compound  system  theory  remark  decadic logarithm of the rate coefficient in s⁻¹ for reaction out of the adsorbed state at 250 °C
amorphous SiO2 with 4.1 OH per nm²  reaction O-H* + Ru(PhEt)(Et-chd) → O-Ru(PhEt)(Et-chd·H)* (Ru(PhEt)(Et-chd) = (1-ethyl-1,4-cyclohexadiene)(ethylbenzene)ruthenium) at a full inhibitor layer of butylphosphonic acid (bound by BuPO3H2 + OH* → PC4H10O3* + H2O; 3.4 per nm²), 1.45 nm² cell, gas at 10 Pa  transition-state theory on rev-vdW-DF2//r2SCAN+rVV10  not checked against measurements; a structure isn't fully relaxed; from a constrained structure, not a true saddle; one patch of a glass that a learned potential made; the slab has a lower form; with estimated vibrations  -51.6